Calculated properties

When cubic PdTl2Cl6 (space group Fm-3m) is calculated with GGA-PBEsol, the lowest zone-centre optic mode frequency (negative when imaginary) is 27.82 cm^-1 and the birefringence n∥ − n⊥ relative to the optic axis is 0.000.

We ran GGA-PBEsol on cubic TiAgZn2 (space group Fm-3m) and found that its V/N is 14.9 A^3/atom.